Relaxed structures from a DFT study of Si on C's site near the interface of SiO2 on 4H-SiC(1-100)

They can include metastable forms and reference structures, such as a clean host or a free molecule. Learned potentials proposed many of the starting structures, and made any amorphous part.

A periodic cell (C79H4O69Si113, charge +1, net moment 1 μB), relaxed in r2SCAN:
265
Lattice="12.3112 0 0 0 10.0772 0 -0.1149 0.7693 25.09" pbc="T T T"
Si 10.698 4.79 0.072
Si 7.578 4.962 0.062
Si 4.486 5.304 0.18
C 1.477 7.207 0.214
C 4.488 7.22 0.175
H 3.001 10.07 0.188
Si 1.463 5.321 0.272
C 10.764 7.364 0.338
C 6.031 4.563 1.028
Si 6.036 2.694 1.149
Si 12.274 2.668 1.144
Si 2.994 2.821 1.127
C 9.15 4.531 1.058
C 12.236 4.599 1.079
Si 2.998 7.799 1.144
Si 5.971 7.888 1.097
Si 9.155 2.68 1.241
C 2.991 4.708 1.178
Si 0.023 7.823 1.17
Si 9.231 7.907 1.228
C 3.001 9.669 1.212
C 6.086 9.743 1.212
C 12.22 9.687 1.212
C 9.174 9.764 1.247
C 1.494 2.136 2.03
C 4.496 2.141 2.023
Si 1.474 0.243 2.064
Si 7.613 0.241 2.126
Si 10.718 0.242 2.133
Si 4.528 0.261 2.063
C 7.591 2.125 2.074
C 10.733 2.123 2.076
C 6.108 7.152 2.848
Si 6.088 5.246 2.85
Si 12.235 5.248 2.904
Si 3.011 5.286 2.943
Si 9.169 5.251 2.864
C 12.265 7.145 2.92
C 3.018 7.174 2.924
C 9.192 7.15 2.934
Si 1.48 2.748 3.823
Si 7.622 2.747 3.834
Si 10.719 2.745 3.84
Si 4.537 2.751 3.811
C 1.465 4.635 3.811
C 4.56 4.639 3.791
C 7.631 4.636 3.765
C 10.7 4.632 3.787
Si 1.488 7.785 3.836
Si 4.564 7.787 3.801
Si 7.634 7.77 3.805
Si 10.73 7.769 3.839
C 1.472 9.674 3.834
C 4.557 9.675 3.826
C 7.635 9.656 3.861
C 10.716 9.657 3.869
Si 3.016 0.219 4.723
Si 6.092 0.22 4.726
Si 9.177 0.214 4.747
Si 12.256 0.219 4.744
C 3.01 2.117 4.703
C 6.084 2.116 4.691
C 9.174 2.114 4.711
C 12.253 2.117 4.713
Si 1.473 5.256 5.606
Si 4.565 5.257 5.579
Si 7.64 5.257 5.571
Si 10.713 5.256 5.586
C 7.645 7.147 5.577
C 10.727 7.145 5.603
C 1.484 7.15 5.608
C 4.572 7.152 5.577
Si 3.014 2.733 6.48
Si 6.1 2.731 6.466
Si 9.184 2.732 6.496
Si 12.25 2.734 6.494
C 3.024 4.623 6.481
C 6.101 4.619 6.452
C 9.182 4.621 6.468
C 12.241 4.623 6.489
Si 3.033 7.768 6.493
Si 6.112 7.771 6.477
Si 9.185 7.77 6.491
Si 12.257 7.769 6.512
C 3.02 9.657 6.492
C 6.106 9.658 6.489
C 9.189 9.658 6.509
C 12.257 9.656 6.509
C 4.563 2.102 7.329
C 1.47 2.103 7.364
C 7.641 2.103 7.355
C 10.725 2.111 7.399
Si 1.482 10.286 7.393
Si 4.565 10.283 7.369
Si 7.648 10.286 7.384
Si 10.727 10.289 7.41
Si 6.105 5.244 8.232
C 6.127 7.136 8.242
Si 3.033 5.242 8.28
Si 9.189 5.247 8.261
Si 12.241 5.245 8.283
C 3.042 7.136 8.273
C 9.192 7.141 8.264
C 12.254 7.138 8.29
Si 1.466 2.714 9.138
Si 4.573 2.721 9.088
Si 7.644 2.723 9.13
C 1.471 4.604 9.147
C 7.638 4.611 9.094
Si 4.605 7.748 9.149
C 4.578 9.632 9.131
Si 10.731 2.729 9.195
C 4.59 4.61 9.161
C 10.708 4.62 9.207
Si 1.494 7.759 9.164
Si 7.658 7.764 9.158
Si 10.712 7.764 9.19
C 1.482 9.645 9.166
C 7.662 9.649 9.152
C 10.738 9.653 9.185
C 3.032 2.061 9.919
C 6.091 2.083 9.963
C 9.177 2.091 10.028
Si 3.042 10.24 10.021
Si 6.112 10.275 10.008
C -0.035 2.109 10.117
Si -0.041 10.282 10.101
Si 9.198 10.286 10.062
Si 7.635 5.244 10.848
Si 1.472 5.244 10.921
C 1.504 7.135 10.94
C 4.654 7.122 10.933
C 7.669 7.142 10.94
Si 4.635 5.229 10.983
Si 10.706 5.266 11.021
C 10.699 7.159 10.995
Si 3.021 2.706 11.621
Si 6.053 2.681 11.721
C 3.023 4.594 11.747
Si 9.196 2.689 11.806
C 9.111 4.566 11.776
Si 3.099 7.704 11.782
Si -0.045 7.767 11.821
Si 6.164 7.806 11.845
C 3.062 9.575 11.801
C 6.127 9.679 11.775
Si -0.03 2.758 11.939
C 6.195 4.556 11.86
C -0.055 4.652 11.922
Si 9.165 7.822 11.882
C -0.03 9.631 11.899
C 9.208 9.699 11.852
C 4.502 2.093 12.593
C 7.589 2.116 12.64
C 1.599 2.052 12.663
C 10.72 2.088 12.731
Si 1.562 10.223 12.708
Si 4.58 10.28 12.662
Si 7.636 10.327 12.695
Si 10.751 10.29 12.811
O 8.689 4.948 13.147
O 3.278 6.93 13.234
O 12.214 7.096 13.319
Si 7.147 4.451 13.524
Si 2.988 5.337 13.457
O 6.382 7.49 13.473
O 8.974 7.558 13.514
Si 0.077 5.497 13.608
H 10.65 2.485 13.754
O 7.294 2.839 13.89
O 2.111 2.53 13.962
Si 3.758 2.771 14.131
H 4.616 9.821 14.066
O 1.558 5.254 14.195
O 1.748 9.71 14.238
O 7.603 9.707 14.21
O 4.001 4.399 14.331
Si 7.659 8.076 14.353
O 10.824 9.803 14.381
O 11.387 5.022 14.781
O 6.66 5.12 14.875
O 4.207 2.042 15.477
Si 1.793 8.958 15.668
O 2.833 7.704 15.751
O 7.685 7.775 15.949
O 0.273 8.451 15.934
Si 11.224 9.338 15.887
Si 11.362 4.599 16.339
O 11.067 3.007 16.437
Si 6.127 5.116 16.395
O 5.113 6.376 16.481
O 10.022 8.564 16.613
O 11.56 0.526 16.821
Si 4.025 7.493 16.841
O 2.294 10.038 16.786
Si 4.212 2.79 16.911
O 5.5 3.735 16.956
O 2.969 3.813 17.061
O 0.466 4.868 17.118
O 10.139 5.353 17.051
O 4.658 8.995 17.11
O 7.437 5.191 17.293
Si 8.582 8.231 17.259
Si 11.737 1.956 17.466
O 0.963 2.371 17.747
Si 3.61 10.104 17.744
Si 1.559 3.88 17.818
O 4.182 1.533 17.94
Si 8.839 5.413 18.001
O 7.923 9.504 18.062
O 3.31 7.064 18.241
O 8.746 7.019 18.362
O 11.05 2.036 18.928
O 8.965 4.217 19.114
O 3.244 9.536 19.228
O 1.865 4.312 19.347
Si 3.455 7.961 19.58
Si 8.131 10.036 19.598
O 7.995 1.614 19.783
O 9.664 9.573 19.896
O 4.946 7.735 20.145
O 12.034 8.178 20.168
Si 8.629 3.087 20.26
Si 11.352 2.109 20.517
O 2.319 7.484 20.605
O 7.127 9.188 20.597
Si 1.265 4.312 20.84
Si 10.977 9.269 20.762
O 0.243 3.071 20.982
O 0.459 5.714 21.048
O 11.694 10.688 21.049
O 9.964 2.696 21.108
Si 0.789 7.299 21.05
Si 6.179 7.962 21.145
O 7.742 3.973 21.32
O 6.948 6.533 21.302
O 2.477 4.121 21.934
Si 7.801 5.398 22.084
O 10.457 8.596 22.146
O 9.312 6.11 22.208
O 0.655 7.867 22.562
O 5.513 8.239 22.607
Si 9.583 7.536 22.895
O 2.931 9.006 23.08
O 8.237 8.265 23.386
Si 2.748 4.519 23.475
O 7.368 5.118 23.625
Si 1.413 8.805 23.622
Si 4.452 8.913 23.618
O 0.72 10.292 23.68
O 4.97 10.469 23.729
O 4.082 5.45 23.751
O 7.611 0.835 23.938
O 10.453 0.806 23.923
O 1.455 5.441 23.868
H 10.641 4.737 23.951
O 10.508 7.152 24.363
Si 11.955 1.039 24.573
Si 6.12 1.129 24.588
Si 9.042 1.206 24.638
O 2.842 3.287 24.571
O 5.918 2.738 24.748
O 12.181 2.66 24.754
O 9.047 2.824 24.815
Si 7.57 7.95 24.884

A periodic cell (C79H4O69Si113, charge -2), relaxed in r2SCAN:
265
Lattice="12.3112 0 0 0 10.0772 0 -0.1149 0.7693 25.09" pbc="T T T"
Si 7.612 5.117 0.096
Si 4.521 5.311 0.207
C 1.466 7.227 0.245
C 4.526 7.218 0.192
H 3.018 10.072 0.193
Si 10.811 5.084 0.281
Si 1.485 5.351 0.34
C 10.731 7.065 0.398
Si 12.145 2.79 1
C 6.057 4.581 1.053
C 9.15 4.583 1.106
Si 3.011 7.81 1.141
Si 6.104 7.814 1.076
Si 6.061 2.711 1.151
Si 9.174 2.745 1.216
Si 2.978 2.82 1.151
C 0.044 4.671 1.234
C 3.03 4.713 1.205
Si 9.198 7.812 1.161
Si 12.242 7.792 1.181
C 3.009 9.679 1.22
C 6.117 9.71 1.217
C 9.187 9.723 1.225
C 12.207 9.668 1.205
Si 1.453 0.272 2.031
Si 4.555 0.253 2.047
C 4.508 2.142 2.034
C 1.45 2.157 2.008
Si 7.643 0.236 2.103
Si 10.708 0.246 2.106
C 7.605 2.13 2.083
C 10.717 2.123 2.086
Si 6.096 5.254 2.862
Si 9.165 5.267 2.871
C 3.017 7.183 2.94
C 6.094 7.152 2.898
Si 3.024 5.293 2.959
Si 12.279 5.275 2.962
C 9.172 7.159 2.956
C 12.258 7.167 2.97
Si 7.628 2.75 3.823
Si 1.471 2.751 3.787
Si 4.541 2.752 3.806
Si 10.723 2.752 3.819
C 4.567 4.64 3.82
C 7.632 4.636 3.799
C 10.71 4.643 3.817
Si 1.48 7.802 3.831
Si 4.569 7.788 3.8
Si 7.633 7.77 3.806
Si 10.71 7.78 3.831
C 1.472 9.689 3.833
C 4.561 9.678 3.835
C 1.495 4.642 3.87
C 7.641 9.662 3.868
C 10.711 9.667 3.873
Si 3.015 0.229 4.704
Si 6.098 0.224 4.713
Si 9.179 0.224 4.735
Si 12.252 0.229 4.725
C 3.007 2.124 4.709
C 6.087 2.119 4.706
C 9.177 2.122 4.727
C 12.254 2.125 4.723
Si 1.486 5.263 5.624
Si 4.567 5.262 5.587
Si 7.64 5.261 5.574
Si 10.713 5.263 5.586
C 1.486 7.16 5.629
C 4.565 7.158 5.603
C 7.641 7.153 5.605
C 10.72 7.154 5.624
Si 3.013 2.738 6.471
Si 6.1 2.736 6.461
Si 9.185 2.739 6.489
Si 12.251 2.742 6.483
C 3.032 4.629 6.515
C 6.101 4.624 6.476
C 9.182 4.628 6.492
C 12.243 4.631 6.512
Si 3.03 7.776 6.495
Si 6.109 7.775 6.479
Si 9.182 7.775 6.492
Si 12.253 7.776 6.507
C 3.019 9.665 6.5
C 6.106 9.663 6.499
C 9.188 9.664 6.52
C 12.255 9.664 6.515
C 4.562 2.108 7.34
C 1.469 2.11 7.375
C 7.641 2.109 7.368
C 10.725 2.118 7.411
Si 1.479 10.292 7.384
Si 4.564 10.289 7.361
Si 7.648 10.291 7.378
Si 10.726 10.296 7.403
Si 6.104 5.249 8.237
Si 3.034 5.248 8.29
Si 9.188 5.253 8.264
Si 12.24 5.251 8.285
C 3.038 7.143 8.295
C 6.123 7.142 8.262
C 9.189 7.147 8.284
C 12.252 7.144 8.306
Si 1.464 2.72 9.135
Si 4.572 2.726 9.086
Si 7.643 2.728 9.128
C 7.637 4.617 9.113
C 4.576 9.638 9.14
Si 10.729 2.734 9.192
C 1.468 4.61 9.166
C 4.591 4.615 9.184
C 10.707 4.626 9.226
Si 1.49 7.764 9.168
Si 4.602 7.754 9.153
Si 7.655 7.769 9.162
Si 10.71 7.77 9.193
C 1.478 9.651 9.176
C 7.66 9.654 9.164
C 10.735 9.659 9.196
C 3.03 2.066 9.928
C 6.089 2.088 9.974
C 9.175 2.096 10.039
Si 3.039 10.246 10.018
Si 6.11 10.28 10.008
C -0.037 2.114 10.127
Si -0.045 10.287 10.1
Si 9.196 10.29 10.062
Si 1.467 5.249 10.928
Si 7.633 5.249 10.855
C 4.65 7.128 10.948
Si 4.633 5.234 10.989
Si 10.702 5.27 11.026
C 1.498 7.14 10.957
C 7.665 7.147 10.957
C 10.695 7.164 11.011
Si 3.017 2.712 11.621
Si 6.052 2.687 11.722
Si 9.193 2.694 11.807
C 3.019 4.599 11.76
C 9.108 4.571 11.789
Si 3.095 7.709 11.787
Si -0.051 7.769 11.834
C 3.058 9.581 11.808
C 6.123 9.685 11.784
Si -0.034 2.762 11.939
C 6.194 4.561 11.876
C 12.25 4.656 11.942
Si 6.16 7.811 11.852
Si 9.161 7.827 11.89
C -0.036 9.634 11.91
C 9.205 9.704 11.863
C 4.498 2.1 12.6
C 7.586 2.12 12.648
C 1.595 2.059 12.665
C 10.716 2.094 12.739
Si 1.556 10.23 12.705
Si 4.575 10.286 12.664
Si 7.632 10.331 12.698
Si 10.746 10.296 12.819
O 8.689 4.948 13.166
O 3.272 6.935 13.244
O 12.205 7.096 13.338
Si 7.145 4.452 13.531
Si 2.981 5.343 13.462
O 6.375 7.5 13.488
O 8.968 7.566 13.528
Si 0.069 5.497 13.628
H 10.648 2.492 13.761
O 7.295 2.841 13.903
O 2.107 2.533 13.969
Si 3.753 2.778 14.132
H 4.608 9.833 14.07
O 1.555 5.26 14.21
O 1.732 9.727 14.241
O 7.599 9.716 14.219
O 3.994 4.406 14.34
Si 7.653 8.085 14.366
O 10.817 9.823 14.397
O 11.394 5.025 14.819
O 6.659 5.119 14.885
O 4.203 2.054 15.481
O 2.817 7.718 15.73
Si 1.779 8.973 15.667
O 0.261 8.467 15.939
Si 11.205 9.345 15.905
O 7.671 7.781 15.96
Si 11.35 4.587 16.377
Si 6.119 5.13 16.403
O 11.062 2.993 16.457
O 5.099 6.389 16.46
O 10.007 8.544 16.602
Si 4.01 7.507 16.822
O 2.284 10.053 16.78
O 11.521 0.519 16.861
Si 4.197 2.802 16.916
O 5.483 3.752 16.959
O 2.951 3.818 17.067
O 10.116 5.326 17.082
O 4.641 9.012 17.071
O 0.45 4.852 17.165
O 7.422 5.204 17.306
Si 8.57 8.23 17.279
Si 11.727 1.949 17.507
O 0.969 2.346 17.725
Si 3.601 10.11 17.74
O 4.173 1.541 17.935
Si 1.551 3.857 17.855
Si 8.818 5.399 18.048
O 7.916 9.504 18.069
O 3.281 7.082 18.207
O 8.741 7.013 18.37
O 11.078 2.069 18.97
O 8.921 4.197 19.141
O 3.243 9.535 19.212
O 1.878 4.245 19.38
Si 3.525 7.961 19.557
Si 8.193 10.013 19.622
O 8.008 1.593 19.824
O 9.765 9.61 19.763
O 5.076 7.782 19.92
O -0.017 8.307 20.032
Si 8.591 3.092 20.338
Si 11.339 2.101 20.583
O 2.475 7.445 20.642
O 7.236 9.118 20.617
Si 11.057 9.205 20.662
Si 1.261 4.327 20.883
O 0.221 3.094 21.019
O 0.506 5.771 20.96
Si 0.904 7.349 21.009
O 9.95 2.706 21.139
Si 6.175 7.939 21.105
O 11.664 10.666 21.074
O 6.747 6.444 21.336
O 7.693 3.975 21.364
O 10.484 8.2 21.745
O 2.465 4.152 21.971
O 9.106 6.234 22.131
Si 7.716 5.42 22.17
O 5.32 8.311 22.41
O 0.717 7.881 22.513
Si 10.19 7.162 22.946
O 2.924 9.04 23.151
Si 2.76 4.54 23.529
Si 4.466 8.922 23.633
O 7.335 5.1 23.706
O 10.93 5.927 23.721
Si 1.403 8.799 23.658
O 0.697 10.267 23.654
O 4.992 10.474 23.73
O 4.105 5.457 23.77
O 7.628 0.897 23.873
O 10.469 0.942 23.891
O 1.481 5.458 23.929
O 10.483 8.303 24.112
Si 11.969 1.039 24.566
Si 6.157 1.111 24.592
Si 9.046 1.22 24.631
O 2.88 3.293 24.59
Si 7.576 8.076 24.636
O 0.061 2.603 24.727
O 5.91 2.718 24.772
O 8.97 2.832 24.828
H 10.842 4.148 25.068

A periodic cell (C79H4O69Si113, charge -2), relaxed in r2SCAN:
265
Lattice="12.3112 0 0 0 10.0772 0 -0.1149 0.7693 25.09" pbc="T T T"
Si 7.638 5.071 0.085
Si 4.523 5.321 0.208
C 4.535 7.19 0.196
H 3.043 10.031 0.196
Si 1.471 5.325 0.329
C 1.475 7.202 0.263
Si 10.738 5.162 0.373
C 10.795 7.04 0.361
C 6.074 4.577 1.056
Si 3.046 7.778 1.119
Si 6.056 7.804 1.122
Si 9.243 7.809 1.12
Si 6.082 2.707 1.159
Si 12.29 2.675 1.184
Si 3.014 2.81 1.151
C 9.152 4.539 1.155
C 12.297 4.552 1.195
C 3.017 4.691 1.209
Si 12.283 7.774 1.179
C 3.029 9.652 1.228
C 6.118 9.712 1.208
C 9.212 9.721 1.238
C 12.228 9.658 1.225
Si 9.189 2.713 1.262
Si 4.569 0.236 2.045
C 4.527 2.132 2.038
Si 1.491 0.212 2.056
Si 7.646 0.209 2.101
Si 10.725 0.218 2.129
C 1.517 2.105 2.06
C 7.627 2.105 2.094
C 10.753 2.107 2.113
Si 6.101 5.244 2.868
Si 9.159 5.242 2.903
C 6.101 7.137 2.932
C 9.181 7.137 2.927
C 3.027 7.162 2.946
Si 12.268 5.224 2.957
Si 3.03 5.278 2.959
C 12.266 7.123 2.958
Si 1.498 2.728 3.832
Si 4.554 2.737 3.811
Si 7.639 2.731 3.837
C 4.572 4.623 3.823
C 7.632 4.618 3.817
C 10.71 4.619 3.834
Si 10.718 7.749 3.825
Si 1.494 7.766 3.833
Si 4.572 7.77 3.811
Si 7.643 7.753 3.804
C 1.484 9.656 3.849
C 4.572 9.663 3.839
Si 10.732 2.733 3.853
C 1.495 4.616 3.865
C 7.651 9.643 3.869
C 10.725 9.64 3.885
Si 3.031 0.204 4.716
Si 6.107 0.206 4.717
Si 9.187 0.2 4.743
Si 12.265 0.203 4.739
C 3.027 2.101 4.726
C 6.098 2.102 4.711
C 9.187 2.1 4.739
C 12.268 2.102 4.739
Si 1.488 5.246 5.627
Si 4.573 5.25 5.591
Si 7.644 5.248 5.587
Si 10.719 5.248 5.602
C 1.491 7.14 5.633
C 4.57 7.144 5.614
C 7.655 7.139 5.605
C 10.727 7.137 5.623
Si 3.026 2.724 6.485
Si 6.109 2.723 6.468
Si 9.192 2.724 6.502
Si 12.26 2.726 6.499
C 3.036 4.614 6.515
C 6.106 4.611 6.482
C 9.188 4.614 6.5
C 12.25 4.615 6.518
Si 3.036 7.759 6.503
Si 6.118 7.762 6.481
Si 9.19 7.761 6.498
Si 12.259 7.76 6.512
C 3.027 9.649 6.507
C 12.264 9.648 6.524
C 6.115 9.65 6.503
C 9.196 9.65 6.526
C 4.573 2.095 7.348
C 1.48 2.097 7.383
C 7.647 2.097 7.374
C 10.733 2.105 7.419
Si 1.489 10.279 7.392
Si 4.573 10.276 7.368
Si 7.655 10.28 7.384
Si 10.733 10.283 7.41
Si 6.109 5.241 8.242
Si 3.039 5.239 8.293
Si 9.193 5.244 8.272
Si 12.246 5.242 8.293
C 3.042 7.133 8.298
C 6.131 7.133 8.262
C 9.197 7.138 8.287
C 12.257 7.135 8.309
Si 1.472 2.712 9.143
Si 4.579 2.719 9.093
Si 7.648 2.722 9.134
C 7.641 4.61 9.116
C 4.581 9.631 9.144
Si 10.735 2.728 9.199
C 1.475 4.603 9.169
C 4.595 4.608 9.185
C 10.712 4.62 9.23
Si 4.608 7.747 9.154
Si 1.496 7.757 9.172
Si 7.661 7.762 9.164
Si 10.716 7.763 9.198
C 1.485 9.644 9.181
C 7.666 9.648 9.166
C 10.741 9.652 9.199
C 3.038 2.061 9.932
C 6.095 2.083 9.979
C 9.181 2.092 10.042
Si 3.045 10.24 10.026
Si 6.115 10.276 10.011
C -0.031 2.111 10.129
Si -0.038 10.284 10.104
Si 9.201 10.286 10.064
Si 1.473 5.248 10.93
Si 7.636 5.247 10.859
C 4.654 7.126 10.944
Si 4.637 5.232 10.992
Si 10.707 5.27 11.031
C 1.504 7.139 10.956
C 7.669 7.145 10.955
C 10.7 7.163 11.013
Si 3.024 2.712 11.625
Si 6.055 2.686 11.728
Si 9.196 2.696 11.81
C 3.024 4.598 11.759
C 9.111 4.572 11.792
Si 3.1 7.709 11.789
Si -0.043 7.774 11.832
Si 6.162 7.811 11.847
C 3.06 9.58 11.818
C 6.126 9.685 11.783
Si -0.03 2.767 11.939
C 6.197 4.559 11.876
C -0.055 4.661 11.941
Si 9.165 7.827 11.89
C -0.031 9.638 11.909
C 9.209 9.705 11.86
C 4.502 2.099 12.607
C 7.591 2.122 12.65
C 1.598 2.067 12.66
C 10.721 2.1 12.736
Si 1.556 10.24 12.712
Si 4.579 10.286 12.672
Si 7.636 10.332 12.695
Si 10.75 10.303 12.815
O 8.689 4.948 13.167
O 3.285 6.93 13.237
O 12.221 7.109 13.335
Si 7.145 4.454 13.538
Si 2.986 5.343 13.463
O 6.373 7.497 13.477
O 8.966 7.566 13.523
Si 0.076 5.509 13.624
H 10.653 2.492 13.76
O 7.297 2.841 13.904
O 2.105 2.546 13.961
Si 3.751 2.781 14.139
H 4.617 9.832 14.077
O 1.56 5.264 14.207
O 7.599 9.717 14.211
O 3.998 4.408 14.339
O 1.712 9.781 14.259
Si 7.647 8.085 14.355
O 10.817 9.844 14.39
O 11.385 5.055 14.8
O 6.651 5.124 14.883
O 4.181 2.066 15.494
O 2.803 7.76 15.669
Si 1.767 9.012 15.681
O 7.65 7.782 15.941
Si 11.188 9.39 15.909
O 0.245 8.515 15.955
O 11.028 3.051 16.44
Si 11.33 4.642 16.364
Si 6.093 5.156 16.399
O 5.049 6.392 16.429
O 9.971 8.599 16.577
Si 3.971 7.527 16.788
O 2.281 10.061 16.817
O 11.488 0.577 16.853
Si 4.19 2.819 16.931
O 5.478 3.766 16.953
O 10.097 5.412 17.04
O 4.638 9.019 17.025
O 2.949 3.842 17.099
O 0.436 4.896 17.146
Si 8.529 8.299 17.249
O 7.393 5.265 17.301
Si 11.698 2.011 17.491
O 0.945 2.393 17.698
Si 3.629 10.11 17.748
O 4.184 1.551 17.939
Si 1.528 3.901 17.853
Si 8.801 5.484 18.013
O 7.833 9.597 17.955
O 3.159 7.13 18.129
O 8.711 7.093 18.351
O 11.053 2.18 18.948
O 8.935 4.278 19.094
O 3.339 9.531 19.227
O 1.813 4.297 19.385
Si 3.5 7.925 19.526
Si 8.09 10.126 19.512
O 9.682 9.75 19.596
O 5.078 7.549 19.694
O 7.935 1.714 19.755
O 11.928 8.227 20.25
Si 8.56 3.192 20.288
O 7.091 9.22 20.449
O 2.301 7.504 20.508
Si 11.291 2.176 20.56
Si 10.805 9.34 20.707
Si 1.224 4.362 20.9
O 11.591 0.659 21.029
O 0.182 3.132 21.045
Si 6.04 8.018 20.957
O 9.895 2.77 21.113
O 0.458 5.785 21.051
Si 0.781 7.383 21.061
O 7.713 4.141 21.306
O 6.786 6.635 21.407
O 4.803 8.529 21.864
O 9.869 8.827 21.88
O 2.447 4.152 21.968
Si 7.763 5.556 22.16
O 9.211 6.327 22.27
O 0.749 7.966 22.544
Si 9.36 7.823 23.048
O 3.006 9.084 23.328
Si 2.745 4.53 23.523
O 6.406 8.51 23.533
Si 4.7 8.914 23.495
O 7.353 5.119 23.677
Si 1.483 8.844 23.683
O 0.754 10.329 23.71
O 4.975 10.57 23.683
O 4.091 5.433 23.784
O 7.665 0.902 23.929
O 10.487 0.869 23.919
O 1.45 5.437 23.922
O 10.707 8.043 24.011
H 10.669 5.466 24.067
Si 11.977 1.047 24.593
Si 6.147 1.122 24.57
O 2.841 3.28 24.596
Si 7.561 8.042 24.628
Si 9.082 1.235 24.655
O -0.111 2.673 24.798
O 5.958 2.739 24.779
O 9.109 2.856 24.846
